Relaxed structures from a DFT study of Rh on Al's site at the 1/2⟨110⟩ 60° dislocation in Al (Fm-3m)

They can include metastable forms and reference structures, such as a clean host or a free molecule. Learned potentials proposed many of the starting structures, and made any amorphous part.

The defect in the dipole's cell (Al629Rh), relaxed in PBEsol with the first 423 atoms held:
630
Lattice="43.3893 0 -0.7098 1.2841 27.7781 0.7352 0 0 8.5178" pbc="T T T"
Al 20.826 1.059 -0.305
Al 42.283 10.453 -0.291
Al 39.009 12.646 -0.262
Al 27.617 3.15 -0.191
Al 22.583 3.271 -0.233
Al 24.313 5.518 -0.17
Al 40.767 8.048 -0.192
Al 37.442 10.248 -0.186
Al 36.067 0.99 -0.058
Al 32.639 3.179 -0.118
Al 37.671 3.33 -0.068
Al 29.294 5.449 -0.14
Al 34.268 5.519 -0.109
Al 39.254 5.678 -0.104
Al 26.018 7.792 -0.125
Al 30.944 7.769 -0.119
Al 21.109 7.94 -0.125
Al 35.867 7.873 -0.133
Al 41.154 1.187 -0.003
Al 42.734 3.523 -0.03
Al 2.209 8.272 0.344
Al 3.698 10.674 0.251
Al 0.896 5.864 0.652
Al 2.873 1.386 0.794
Al 4.491 3.717 0.83
Al 44.328 24.488 0.819
Al 40.845 26.63 0.753
Al 41.233 19.77 0.943
Al 42.745 22.14 0.854
Al 8.019 1.49 0.991
Al 42.991 15.171 1.014
Al 18.273 1.177 1.109
Al 13.153 1.408 1.09
Al 9.747 3.768 1.118
Al 6.125 5.994 1.135
Al 41.42 12.756 1.096
Al 25.104 3.194 1.203
Al 20.053 3.373 1.179
Al 14.944 3.61 1.175
Al 21.814 5.596 1.242
Al 43.195 8.152 1.166
Al 39.868 10.345 1.187
Al 30.129 3.143 1.265
Al 35.153 3.246 1.332
Al 26.805 5.466 1.262
Al 31.78 5.468 1.298
Al 36.758 5.592 1.316
Al 16.768 5.804 1.251
Al 41.759 5.77 1.322
Al 11.492 6.012 1.274
Al 28.48 7.762 1.299
Al 33.406 7.808 1.298
Al 23.559 7.853 1.292
Al 18.676 8.045 1.302
Al 38.322 7.954 1.264
Al 13.914 8.303 1.338
Al 38.609 1.086 1.392
Al 40.196 3.424 1.367
Al 9.278 8.399 1.398
Al 20.391 10.314 1.353
Al 15.6 10.571 1.396
Al 17.28 12.84 1.433
Al 10.841 10.766 1.463
Al 12.485 13.056 1.479
Al 14.131 15.335 1.505
Al 9.285 15.421 1.545
Al 15.8 17.611 1.541
Al 2.543 26.828 1.519
Al 4.59 8.361 1.597
Al 6.091 10.733 1.584
Al 7.673 13.087 1.55
Al 4.438 15.35 1.617
Al 1.169 17.57 1.647
Al 6.042 17.709 1.586
Al 10.927 17.733 1.557
Al 2.744 19.945 1.594
Al 17.502 19.881 1.586
Al 12.593 20.028 1.586
Al 7.667 20.05 1.58
Al 4.342 22.299 1.57
Al 14.298 22.302 1.631
Al 9.317 22.37 1.6
Al 5.97 24.639 1.578
Al 7.621 26.969 1.622
Al 2.851 12.971 1.67
Al 16.026 24.549 1.694
Al 10.992 24.67 1.651
Al 12.698 26.944 1.728
Al 1.298 10.569 1.763
Al 17.784 26.762 1.766
Al 1.9 3.621 2.147
Al 38.295 26.529 2.14
Al 0.314 1.288 2.159
Al 3.465 5.945 2.217
Al 41.802 24.394 2.223
Al 43.389 26.731 2.198
Al 5.437 1.463 2.298
Al 43.678 19.864 2.326
Al 7.12 3.751 2.441
Al 43.83 12.869 2.449
Al 42.132 17.473 2.403
Al 20.826 1.059 2.534
Al 15.714 1.298 2.523
Al 10.59 1.477 2.476
Al 42.283 10.453 2.548
Al 40.58 15.061 2.495
Al 27.617 3.15 2.649
Al 22.583 3.271 2.606
Al 17.508 3.488 2.596
Al 12.357 3.721 2.583
Al 40.767 8.048 2.648
Al 39.009 12.646 2.577
Al 32.639 3.179 2.722
Al 29.294 5.449 2.7
Al 24.312 5.518 2.669
Al 34.268 5.519 2.73
Al 19.304 5.694 2.663
Al 39.254 5.678 2.736
Al 14.176 5.92 2.684
Al 8.78 6.023 2.666
Al 26.018 7.792 2.714
Al 30.943 7.769 2.72
Al 21.109 7.94 2.714
Al 35.867 7.873 2.706
Al 16.274 8.166 2.736
Al 37.442 10.248 2.653
Al 36.067 0.99 2.781
Al 41.154 1.187 2.837
Al 37.671 3.33 2.771
Al 42.734 3.523 2.809
Al 11.592 8.408 2.785
Al 17.988 10.436 2.791
Al 13.221 10.698 2.846
Al 19.672 12.708 2.832
Al 6.946 8.365 2.88
Al 8.466 10.761 2.934
Al 14.886 12.964 2.875
Al 10.078 13.096 2.929
Al 16.541 15.235 2.907
Al 11.711 15.399 2.942
Al 5.264 13.044 3.023
Al 6.861 15.402 2.995
Al 3.602 17.651 3.031
Al 8.484 17.739 2.988
Al 13.367 17.689 2.969
Al 5.204 20.01 3.003
Al 15.051 19.967 3.008
Al 10.131 20.057 3.002
Al 1.852 22.226 2.984
Al 6.83 22.35 3.002
Al 11.806 22.353 3.037
Al 3.457 24.572 2.968
Al 8.481 24.676 3.034
Al 5.082 26.911 2.983
Al 3.698 10.674 3.091
Al 2.017 15.271 3.087
Al 16.796 22.224 3.058
Al 18.557 24.448 3.121
Al 13.506 24.626 3.097
Al 10.161 26.978 3.105
Al 2.209 8.272 3.184
Al 20.337 26.644 3.191
Al 15.237 26.868 3.173
Al 0.896 5.864 3.491
Al 2.873 1.386 3.633
Al 40.845 26.63 3.592
Al 4.491 3.717 3.669
Al 42.745 22.14 3.694
Al 44.328 24.488 3.658
Al 8.019 1.49 3.83
Al 41.233 19.77 3.782
Al 18.273 1.177 3.948
Al 13.153 1.408 3.929
Al 41.42 12.756 3.935
Al 42.991 15.171 3.853
Al 25.104 3.194 4.042
Al 20.053 3.373 4.018
Al 14.944 3.61 4.014
Al 9.747 3.768 3.958
Al 6.125 5.994 3.974
Al 43.195 8.152 4.005
Al 39.868 10.345 4.027
Al 30.129 3.143 4.105
Al 26.805 5.466 4.102
Al 31.78 5.468 4.137
Al 21.814 5.596 4.082
Al 16.768 5.804 4.09
Al 11.492 6.012 4.114
Al 28.48 7.762 4.138
Al 33.406 7.808 4.137
Al 23.559 7.853 4.131
Al 18.676 8.045 4.142
Al 38.322 7.954 4.104
Al 38.609 1.086 4.231
Al 35.153 3.246 4.171
Al 40.196 3.424 4.206
Al 36.758 5.592 4.155
Al 41.759 5.77 4.161
Al 13.914 8.303 4.177
Al 9.278 8.399 4.238
Al 20.391 10.314 4.192
Al 15.6 10.571 4.235
Al 10.841 10.766 4.302
Al 17.28 12.84 4.272
Al 12.485 13.056 4.318
Al 14.131 15.335 4.344
Al 4.59 8.361 4.436
Al 6.091 10.733 4.423
Al 7.673 13.087 4.389
Al 9.285 15.421 4.384
Al 15.8 17.611 4.38
Al 6.042 17.709 4.425
Al 10.927 17.733 4.397
Al 2.744 19.945 4.433
Al 17.502 19.881 4.426
Al 12.593 20.028 4.425
Al 7.667 20.05 4.419
Al 4.342 22.299 4.409
Al 9.317 22.37 4.44
Al 5.97 24.639 4.417
Al 2.543 26.828 4.358
Al 2.851 12.971 4.509
Al 4.438 15.35 4.456
Al 1.169 17.57 4.487
Al 14.298 22.302 4.47
Al 16.026 24.549 4.533
Al 10.992 24.67 4.49
Al 7.621 26.969 4.461
Al 1.298 10.569 4.602
Al 17.784 26.762 4.605
Al 12.698 26.944 4.567
Al 0.314 1.288 4.998
Al 1.9 3.621 4.986
Al 38.295 26.529 4.98
Al 43.389 26.731 5.037
Al 5.437 1.463 5.137
Al 3.465 5.945 5.056
Al 41.802 24.394 5.062
Al 42.132 17.473 5.243
Al 43.678 19.864 5.165
Al 10.59 1.477 5.316
Al 7.12 3.751 5.281
Al 43.83 12.869 5.289
Al 40.58 15.061 5.334
Al 20.826 1.059 5.374
Al 15.714 1.298 5.362
Al 22.583 3.271 5.445
Al 17.508 3.488 5.436
Al 12.357 3.721 5.422
Al 42.283 10.453 5.387
Al 39.009 12.646 5.417
Al 27.617 3.15 5.488
Al 29.294 5.449 5.539
Al 24.312 5.518 5.508
Al 19.304 5.694 5.502
Al 14.176 5.92 5.523
Al 8.78 6.023 5.506
Al 35.867 7.873 5.545
Al 40.767 8.048 5.487
Al 37.442 10.248 5.493
Al 36.067 0.99 5.62
Al 32.639 3.179 5.561
Al 37.671 3.33 5.61
Al 42.734 3.523 5.648
Al 34.268 5.519 5.57
Al 39.254 5.678 5.575
Al 26.018 7.792 5.553
Al 30.944 7.769 5.56
Al 21.109 7.94 5.553
Al 16.274 8.166 5.576
Al 11.592 8.408 5.624
Al 17.988 10.436 5.63
Al 41.154 1.187 5.676
Al 6.946 8.365 5.72
Al 13.221 10.698 5.685
Al 19.672 12.708 5.671
Al 14.886 12.964 5.714
Al 16.541 15.235 5.746
Al 8.466 10.761 5.773
Al 10.078 13.096 5.768
Al 6.861 15.402 5.835
Al 11.711 15.399 5.781
Al 8.484 17.739 5.827
Al 13.367 17.689 5.809
Al 5.204 20.01 5.842
Al 15.051 19.967 5.847
Al 10.131 20.057 5.841
Al 1.852 22.226 5.823
Al 6.83 22.35 5.841
Al 3.457 24.572 5.807
Al 5.082 26.911 5.823
Al 3.698 10.674 5.93
Al 5.264 13.044 5.863
Al 2.017 15.271 5.926
Al 3.602 17.651 5.871
Al 16.796 22.224 5.897
Al 11.806 22.353 5.877
Al 13.506 24.626 5.936
Al 8.481 24.676 5.873
Al 10.161 26.978 5.945
Al 2.209 8.272 6.023
Al 18.557 24.448 5.96
Al 20.337 26.644 6.031
Al 15.237 26.868 6.012
Al 0.896 5.864 6.33
Al 40.845 26.63 6.432
Al 2.873 1.386 6.472
Al 4.491 3.717 6.508
Al 42.745 22.14 6.533
Al 44.328 24.488 6.497
Al 41.233 19.77 6.622
Al 8.019 1.49 6.669
Al 42.991 15.171 6.692
Al 18.273 1.177 6.787
Al 13.153 1.408 6.769
Al 9.747 3.768 6.797
Al 6.125 5.994 6.814
Al 43.195 8.152 6.845
Al 41.42 12.756 6.775
Al 30.129 3.143 6.944
Al 25.104 3.194 6.882
Al 20.053 3.373 6.858
Al 14.944 3.61 6.853
Al 26.805 5.466 6.941
Al 21.814 5.596 6.921
Al 16.768 5.804 6.929
Al 38.322 7.954 6.943
Al 39.868 10.345 6.866
Al 35.153 3.246 7.01
Al 40.196 3.424 7.046
Al 31.78 5.468 6.976
Al 36.758 5.592 6.995
Al 41.759 5.77 7
Al 11.493 6.012 6.953
Al 28.48 7.762 6.977
Al 33.406 7.808 6.976
Al 23.559 7.853 6.971
Al 18.676 8.045 6.981
Al 13.914 8.303 7.016
Al 20.391 10.314 7.032
Al 38.609 1.086 7.071
Al 9.278 8.399 7.077
Al 15.6 10.571 7.074
Al 10.841 10.766 7.142
Al 17.28 12.84 7.112
Al 7.673 13.087 7.228
Al 12.485 13.056 7.157
Al 14.131 15.335 7.183
Al 9.285 15.421 7.223
Al 15.8 17.611 7.219
Al 10.927 17.733 7.236
Al 4.342 22.299 7.248
Al 2.543 26.828 7.197
Al 4.59 8.361 7.275
Al 6.091 10.733 7.262
Al 2.851 12.971 7.348
Al 4.438 15.35 7.295
Al 1.169 17.57 7.326
Al 6.042 17.709 7.265
Al 2.744 19.945 7.273
Al 17.502 19.881 7.265
Al 12.593 20.028 7.264
Al 7.667 20.05 7.258
Al 14.298 22.302 7.31
Al 9.317 22.37 7.279
Al 5.97 24.639 7.256
Al 10.992 24.67 7.33
Al 7.621 26.969 7.301
Al 1.298 10.569 7.442
Al 16.026 24.549 7.372
Al 17.784 26.762 7.445
Al 12.698 26.944 7.406
Al 0.314 1.288 7.838
Al 1.9 3.621 7.826
Al 38.295 26.529 7.819
Al 3.465 5.945 7.895
Al 41.802 24.394 7.901
Al 43.389 26.731 7.876
Al 5.437 1.463 7.977
Al 43.678 19.864 8.005
Al 7.12 3.751 8.12
Al 43.83 12.869 8.128
Al 42.132 17.473 8.082
Al 15.714 1.298 8.202
Al 10.59 1.477 8.155
Al 40.58 15.061 8.174
Al 17.508 3.488 8.275
Al 12.357 3.721 8.262
Al 19.304 5.694 8.341
Al 8.78 6.023 8.345
Al 14.176 5.92 8.362
Al 16.274 8.166 8.415
Al 11.592 8.408 8.464
Al 17.988 10.436 8.47
Al 13.221 10.698 8.524
Al 19.672 12.708 8.511
Al 6.946 8.365 8.559
Al 8.466 10.761 8.613
Al 14.886 12.964 8.553
Al 10.078 13.096 8.607
Al 16.541 15.235 8.586
Al 11.711 15.399 8.621
Al 13.367 17.689 8.648
Al 3.457 24.572 8.647
Al 5.264 13.044 8.702
Al 6.861 15.402 8.674
Al 3.602 17.651 8.71
Al 8.484 17.739 8.667
Al 5.204 20.01 8.681
Al 15.051 19.967 8.687
Al 10.131 20.057 8.68
Al 1.852 22.226 8.663
Al 16.796 22.224 8.737
Al 6.83 22.35 8.681
Al 11.806 22.353 8.716
Al 8.481 24.676 8.713
Al 5.082 26.911 8.662
Al 2.017 15.271 8.766
Al 18.557 24.448 8.8
Al 13.506 24.626 8.776
Al 10.161 26.978 8.784
Al 20.337 26.644 8.87
Al 15.237 26.868 8.852
Al 25.914 0.875 -0.268
Al 30.976 0.83 -0.162
Al 34.179 12.46 -0.154
Al 27.684 10.088 -0.098
Al 32.571 10.101 -0.125
Al 22.812 10.219 -0.079
Al 29.329 12.41 -0.083
Al 30.959 14.731 -0.086
Al 24.488 12.508 -0.043
Al 26.145 14.789 -0.018
Al 26.861 21.866 0.19
Al 32.51 21.834 0.287
Al 28.793 23.969 0.329
Al 23.619 24.243 0.283
Al 25.439 26.433 0.363
Al 30.554 26.286 0.455
Al 34.103 24.092 0.647
Al 35.723 26.429 0.672
Al 37.703 21.956 0.815
Al 39.258 24.295 0.783
Al 39.721 17.367 1.044
Al 23.371 0.962 1.124
Al 38.179 14.949 1.143
Al 36.401 19.55 1.123
Al 28.447 0.834 1.189
Al 36.597 12.542 1.215
Al 34.944 17.129 1.215
Al 33.512 0.896 1.318
Al 25.244 10.141 1.331
Al 30.125 10.076 1.31
Al 35.009 10.164 1.27
Al 31.754 12.405 1.304
Al 33.373 14.754 1.279
Al 30.182 17.06 1.343
Al 26.909 12.43 1.357
Al 22.077 12.603 1.394
Al 28.553 14.754 1.367
Al 23.744 14.893 1.427
Al 31.657 19.464 1.361
Al 18.947 15.116 1.47
Al 25.452 17.185 1.455
Al 20.644 17.393 1.509
Al 27.194 19.468 1.452
Al 29.622 21.632 1.54
Al 22.385 19.666 1.561
Al 24.329 21.935 1.628
Al 19.293 22.122 1.639
Al 26.189 24.133 1.719
Al 21.084 24.336 1.704
Al 31.388 23.991 1.804
Al 28.008 26.33 1.817
Al 22.882 26.537 1.777
Al 33.126 26.317 2.003
Al 35.117 21.864 2.105
Al 36.689 24.194 2.158
Al 40.24 22.051 2.27
Al 38.806 19.668 2.428
Al 37.322 17.251 2.546
Al 25.917 0.872 2.571
Al 35.774 14.84 2.632
Al 30.979 0.834 2.676
Al 27.681 10.087 2.744
Al 32.569 10.106 2.715
Al 34.176 12.462 2.687
Al 30.959 14.71 2.745
Al 32.527 17.085 2.704
Al 34.01 19.447 2.699
Al 22.812 10.217 2.76
Al 29.329 12.393 2.751
Al 24.485 12.5 2.794
Al 26.137 14.777 2.82
Al 21.345 14.996 2.87
Al 27.788 17.035 2.853
Al 23.046 17.282 2.906
Al 18.23 17.51 2.949
Al 29.411 19.295 2.85
Al 24.791 19.566 2.951
Al 19.956 19.774 2.998
Al 27.001 21.807 3.009
Al 32.39 21.78 3.102
Al 21.805 22.018 3.054
Al 23.63 24.233 3.125
Al 28.808 24.007 3.172
Al 25.442 26.432 3.206
Al 30.561 26.3 3.293
Al 34.07 24.067 3.483
Al 35.713 26.42 3.51
Al 39.257 24.295 3.622
Al 37.703 21.957 3.653
Al 39.722 17.366 3.885
Al 28.446 0.829 4.029
Al 23.371 0.964 3.963
Al 38.176 14.948 3.98
Al 34.92 17.138 4.049
Al 36.396 19.548 3.961
Al 35.01 10.164 4.109
Al 31.754 12.411 4.144
Al 36.597 12.543 4.053
Al 33.362 14.773 4.115
Al 33.515 0.895 4.157
Al 25.242 10.136 4.171
Al 30.126 10.081 4.152
Al 26.903 12.425 4.197
Al 22.075 12.599 4.233
Al 28.55 14.707 4.212
Al 30.172 17.019 4.213
Al 23.742 14.885 4.268
Al 18.949 15.118 4.31
Al 25.42 17.164 4.298
Al 27.132 19.427 4.348
Al 31.674 19.426 4.261
Al 20.649 17.396 4.352
Al 22.393 19.668 4.402
Al 29.69 21.688 4.432
Al 24.364 21.923 4.459
Al 19.292 22.122 4.478
Al 26.209 24.119 4.547
Al 21.085 24.336 4.544
Al 31.401 24.003 4.644
Al 22.884 26.537 4.615
Al 28.01 26.323 4.662
Al 33.133 26.316 4.842
Al 35.12 21.868 4.945
Al 36.687 24.195 4.998
Al 40.238 22.048 5.109
Al 38.805 19.666 5.266
Al 25.916 0.872 5.412
Al 37.32 17.249 5.377
Al 30.979 0.832 5.516
Al 34.177 12.461 5.521
Al 35.771 14.84 5.471
Al 34.025 19.448 5.546
Al 27.682 10.085 5.583
Al 32.568 10.105 5.554
Al 22.811 10.217 5.6
Al 29.329 12.389 5.598
Al 24.484 12.5 5.637
Al 30.961 14.705 5.594
Al 32.525 17.085 5.577
Al 26.137 14.775 5.663
Al 21.346 14.997 5.71
Al 27.792 17.031 5.664
Al 23.048 17.284 5.753
Al 18.229 17.51 5.789
Al 29.401 19.314 5.761
Al 24.789 19.568 5.815
Al 19.956 19.775 5.837
Al 26.969 21.82 5.856
Al 21.808 22.018 5.888
Al 32.38 21.78 5.956
Al 28.813 23.991 6.019
Al 23.626 24.238 5.959
Al 25.442 26.435 6.038
Al 30.563 26.294 6.136
Al 34.057 24.056 6.329
Al 35.71 26.418 6.349
Al 37.71 21.956 6.489
Al 39.261 24.296 6.461
Al 39.721 17.367 6.722
Al 23.372 0.962 6.803
Al 38.178 14.949 6.82
Al 36.408 19.543 6.799
Al 28.448 0.833 6.87
Al 35.01 10.164 6.947
Al 36.597 12.542 6.892
Al 34.939 17.131 6.887
Al 33.509 0.892 6.995
Al 25.246 10.14 7.011
Al 30.124 10.075 6.992
Al 26.909 12.427 7.038
Al 31.754 12.401 6.987
Al 33.372 14.753 6.955
Al 22.078 12.603 7.073
Al 28.553 14.745 7.057
Al 23.746 14.894 7.109
Al 18.946 15.116 7.148
Al 30.181 17.052 7.083
Al 25.456 17.186 7.139
Al 31.666 19.447 7.147
Al 20.645 17.394 7.193
Al 27.181 19.494 7.237
Al 22.386 19.667 7.245
Al 29.594 21.614 7.322
Al 24.326 21.939 7.296
Al 19.293 22.122 7.317
Al 26.183 24.144 7.379
Al 21.083 24.337 7.382
Al 31.366 23.971 7.49
Al 28.013 26.323 7.502
Al 22.881 26.539 7.454
Al 33.12 26.309 7.678
Al 35.159 21.864 7.779
Al 36.694 24.199 7.835
Al 40.239 22.051 7.949
Al 38.809 19.669 8.106
Al 37.323 17.249 8.222
Al 35.78 14.837 8.312
Al 32.583 17.039 8.394
Al 34.025 19.439 8.383
Al 21.346 15 8.548
Al 27.824 17.11 8.517
Rh 29.444 19.225 8.52
Al 23.061 17.287 8.588
Al 18.226 17.509 8.627
Al 24.8 19.581 8.642
Al 19.952 19.775 8.677
Al 21.803 22.021 8.73
